Calculated properties

With r²SCAN, we obtain for ZnLaAs2 [P4/nmm] a color coordinate L* of 65, an a* coordinate in CIELAB color space of -2, a CIELAB b* of -10 and a C* (CIELAB color) of 11.
Calculations on AlCuV2 [P2_1/m] with r²SCAN yield a bare Drude plasma energy of 4.33 eV, a lowest unscreened intraband plasma energy over electric-field directions of 3.01 eV, an energy of the lowest plasmon mode of 16.86 eV, an absorptance averaged over the solar spectrum in the opaque limit of 40 %, a VLT (10 nm film) of 17 % and an energy width ΔE of the hyperbolic window of 0.00 eV.